Formula	System	Functional	Remark	Result
methylated amorphous SiO2 (a model of SiOCH), with 2.8 Si-CH3 and 1.4 OH per nm²	reaction C4H12NSi* + NH3 → C4H14N2Si + H* at a full inhibitor layer of bis(dimethylamino)dimethylsilane (bound by SiMe2(NMe2)2 + H* → SiC4H12N* + C2H7N; 0.7 per nm²), 1.45 nm² cell	ωB97M-V//r2SCAN+rVV10	r2SCAN+rVV10 missed its lab check on layers' densities and losses; one patch of a glass that a learned potential made; the slab may have a lower form	activation barrier (from the adsorbed state) 1.51 eV; transition-state energy (relative to the separated reactants) 1.14 eV; reaction energy (from the separated reactants to the adsorbed products) 0.29 eV; reaction energy (from the separated reactants to the separated products) 1.20 eV; desorption energy of the gaseous product 0.91 eV
H-covered Si(001)-2×1, strained by −3.0% in its plane	reaction SiCl2(g) + H* → SiHCl2* (insertion in a surface bond) at a surface Si atom, surface cell area 2.22 nm²	HSE06-D3(BJ)//r2SCAN+rVV10	not checked against measurements	activation barrier (from the adsorbed state) 0.68 eV; transition-state energy (relative to the separated reactants) -0.19 eV; reverse barrier 1.96 eV; overall barrier (largest rise from any state to a later one) 0.68 eV